Calculated properties

With optB88-vdW, we obtain for Cl4 Cs2 F2 Ge1 (I4/mmm) a volume per atom of 26.7 Å³/atom. With LDA, we obtain for GaAlS2Se (Cm) (+0.5% biaxial strain in the (100) plane) a volume per atom of 21.8 Å³/atom. Calculations on FrAu2CuSe2 (C2/m) (-2% uniaxial strain along [010]) with r²SCAN yield a volume per atom of 32.3 Å³/atom. Calculations on ordered Ti0.5Zr0.5S2 (Cm) with r2SCAN+D3(BJ) yield a volume per atom of 21.3 Å³/atom. With r2SCAN+SOC, we obtain for Al1 Hf1 Sc2 (P4/mmm) a volume per atom of 21.3 Å³/atom. Calculations on C2 Ti1 V2 (R-3m) with PET-MAD-S 1.6 (machine-learned potential) yield a volume per atom of 10.5 Å³/atom. With PET-OMAD-S (machine-learned potential), we obtain for CaMg3C4N8 (R-3m) a volume per atom of 11.6 Å³/atom. Calculations on Al3 As4 Ga2 In1 Sb2 (Cm) with r2SCAN0 yield a volume per atom of 25.4 Å³/atom. With r²SCAN, we obtain for MoRh2Zn (P4/mmm) a volume per atom of 13.9 Å³/atom. Calculations on As2 Cd2 P1 Sb1 Si2 (C2) with mBEEF yield a volume per atom of 24.6 Å³/atom. With r²SCAN, we obtain for Rb2AgInI4 (P2/m) a volume per atom of 42.9 Å³/atom. Calculations on ZrTi2CuGa2 (I4/mmm) with MACE-MPA-0 (machine-learned potential) yield a volume per atom of 16.3 Å³/atom. With r²SCAN, we obtain for Co1 Ge1 (Pnma) ((010)-plane biaxial strain: -3%) a volume per atom of 12.8 Å³/atom. Calculations on In1 N6 Sc2 Y3 (Cmmm) with PBEsol yield a volume per atom of 13.1 Å³/atom. Calculations on Cs2KCdF6 (C2/m) with r²SCAN (remark: doubtful) yield a volume per atom of 20.0 Å³/atom. With PBEsol, we obtain for Al2 As4 Sr3 (C2/c) ((100)-plane biaxial strain: -0.75%) a volume per atom of 26.0 Å³/atom.